DFT results

1. Ca2Pt4Zn3Ga [P-4m2]: r²SCAN field gradient Vzz (Ca) 0.73 ×10²¹ V/m², field gradient's asymmetry (Ca) 0.27, quadrupole coupling size (Ca) 0.720 MHz, highest NQR line (Ca) 0.153 MHz, field gradient Vzz (Ga) -0.08 ×10²¹ V/m², field gradient's asymmetry (Ga) 0.00
2. Ba₂FeMoO₆ (barium iron molybdate) [No. 71]: r2SCAN+U field gradient Vzz (Ba) -1.03 ×10²¹ V/m², field gradient's asymmetry (Ba) 0.79, quadrupole coupling size (Ba) 5.88 MHz, highest NQR line (Ba) 3.23 MHz, field gradient Vzz (Fe) 17.8 ×10²¹ V/m², field gradient's asymmetry (Fe) 0.14
3. Al₂Y₂Ge₂C [No. 139]: r²SCAN field gradient Vzz (Y) -5.38 ×10²¹ V/m², field gradient's asymmetry (Y) 0.00, field gradient Vzz (Al) -3.92 ×10²¹ V/m², field gradient's asymmetry (Al) 0.69, quadrupole coupling size (Al) 13.9 MHz, highest NQR line (Al) 3.87 MHz
4. LaYAg2As4 [P4mm]: r²SCAN field gradient Vzz (Ag) -0.54 ×10²¹ V/m², field gradient's asymmetry (Ag) 0.48
5. InCu₄ [No. 74]: r²SCAN field gradient Vzz (In) 5.82 ×10²¹ V/m², field gradient's asymmetry (In) 0.81, quadrupole coupling size (In) 109 MHz, highest NQR line (In) 17.1 MHz
6. Tl6MnBr8 [Fm-3m]: r2SCAN+U+rVV10 field gradient Vzz (Tl) 6.93 ×10²¹ V/m², field gradient's asymmetry (Tl) 0.44, field gradient Vzz (Mn) 0.00 ×10²¹ V/m²
7. Au₃Ca₈As₂ [No. 65]: r²SCAN field gradient Vzz (As) -0.76 ×10²¹ V/m², field gradient's asymmetry (As) 0.52, quadrupole coupling size (As) 5.71 MHz, highest NQR line (As) 2.98 MHz
8. Mn₆La₂BaSi₆ [No. 139]: r²SCAN field gradient Vzz (Ba) -3.38 ×10²¹ V/m², field gradient's asymmetry (Ba) 0.00, quadrupole coupling size (Ba) 19.3 MHz, highest NQR line (Ba) 9.64 MHz, field gradient Vzz (La) -0.29 ×10²¹ V/m², field gradient's asymmetry (La) 0.00
9. SmPdAs [P63mc]: r²SCAN field gradient Vzz (As) -5.49 ×10²¹ V/m², field gradient's asymmetry (As) 0.00, quadrupole coupling size (As) 41.3 MHz, highest NQR line (As) 20.6 MHz
10. ZnLaC [No. 12]: r²SCAN field gradient Vzz (La) -10.8 ×10²¹ V/m², field gradient's asymmetry (La) 0.38, quadrupole coupling size (La) 53.6 MHz, highest NQR line (La) 11.3 MHz, field gradient Vzz (Zn) -3.11 ×10²¹ V/m², field gradient's asymmetry (Zn) 0.55
11. In₄Pd₄Ba₃ [No. 217]: r²SCAN field gradient Vzz (Ba) -19.5 ×10²¹ V/m², field gradient's asymmetry (Ba) 0.00, quadrupole coupling size (Ba) 111 MHz, highest NQR line (Ba) 55.6 MHz, field gradient Vzz (Pd) -2.70 ×10²¹ V/m², field gradient's asymmetry (Pd) 0.00
12. Cu3CdTi4O12 [Im-3]: r2SCAN+U field gradient Vzz (Cu) -11.3 ×10²¹ V/m², field gradient's asymmetry (Cu) 0.14, quadrupole coupling size (Cu) 60.0 MHz, highest NQR line (Cu) 30.1 MHz, field gradient Vzz (Cd) 0.00 ×10²¹ V/m², field gradient Vzz (Ti) -0.27 ×10²¹ V/m²
13. Al₅PtMg [No. 123]: r²SCAN field gradient Vzz (Mg) 0.78 ×10²¹ V/m², field gradient's asymmetry (Mg) 0.00, quadrupole coupling size (Mg) 3.77 MHz, highest NQR line (Mg) 1.13 MHz
14. Ni₂YSb₂ [No. 129]: r²SCAN field gradient Vzz (Y) 0.98 ×10²¹ V/m², field gradient's asymmetry (Y) 0.00
15. Fe₂BaAsP [No. 107]: r²SCAN field gradient Vzz (Ba) -7.07 ×10²¹ V/m², field gradient's asymmetry (Ba) 0.21, quadrupole coupling size (Ba) 40.3 MHz, highest NQR line (Ba) 20.3 MHz, field gradient Vzz (Fe) -2.65 ×10²¹ V/m², field gradient's asymmetry (Fe) 0.91
16. Zr₂LaSi₄ [No. 71]: r²SCAN field gradient Vzz (La) -2.19 ×10²¹ V/m², field gradient's asymmetry (La) 0.89, quadrupole coupling size (La) 10.9 MHz, highest NQR line (La) 2.14 MHz, field gradient Vzz (Zr) -4.31 ×10²¹ V/m², field gradient's asymmetry (Zr) 0.60
17. BeTlRbCl₄ [No. 11]: r2SCAN+rVV10 field gradient Vzz (Rb) -2.73 ×10²¹ V/m², field gradient's asymmetry (Rb) 0.51, quadrupole coupling size (Rb) 8.81 MHz, highest NQR line (Rb) 4.59 MHz, field gradient Vzz (Tl) -1.85 ×10²¹ V/m², field gradient's asymmetry (Tl) 0.67
18. Tl2BaMnBr6 [P21/c]: r2SCAN+U+rVV10 field gradient Vzz (Mn) 0.65 ×10²¹ V/m², field gradient's asymmetry (Mn) 0.52, quadrupole coupling size (Mn) 5.19 MHz, highest NQR line (Mn) 1.49 MHz
19. CsCu2Br3 [Cmcm]: r2SCAN+rVV10 field gradient Vzz (Cs) 3.36 ×10²¹ V/m², field gradient's asymmetry (Cs) 0.58, quadrupole coupling size (Cs) 0.278 MHz, highest NQR line (Cs) 0.058 MHz, field gradient Vzz (Cu) -2.23 ×10²¹ V/m², field gradient's asymmetry (Cu) 0.50
20. Bi₃Y₅S [No. 193]: r2SCAN+rVV10 field gradient Vzz (Bi) 19.9 ×10²¹ V/m², field gradient's asymmetry (Bi) 0.10, quadrupole coupling size (Bi) 203 MHz, highest NQR line (Bi) 33.8 MHz, field gradient Vzz (S) -2.57 ×10²¹ V/m², field gradient's asymmetry (S) 0.00
21. Sn₂SrSe₃ [No. 26]: r2SCAN+rVV10 field gradient Vzz (Sr) 4.01 ×10²¹ V/m², field gradient's asymmetry (Sr) 0.11, quadrupole coupling size (Sr) 29.6 MHz, highest NQR line (Sr) 4.92 MHz
22. P₃TeO₉ [No. 9]: r²SCAN field gradient Vzz (Te) -105 ×10²¹ V/m², field gradient's asymmetry (Te) 0.05
23. ZnIn₂Se₄ (zinc indium selenide) [No. 156]: r2SCAN+rVV10 field gradient Vzz (Zn) 7.05 ×10²¹ V/m², field gradient's asymmetry (Zn) 0.00, quadrupole coupling size (Zn) 20.8 MHz, highest NQR line (Zn) 6.24 MHz
24. Mg₅Sc₄ [No. 139]: r²SCAN field gradient Vzz (Sc) 1.41 ×10²¹ V/m², field gradient's asymmetry (Sc) 0.64, quadrupole coupling size (Sc) 7.48 MHz, highest NQR line (Sc) 1.53 MHz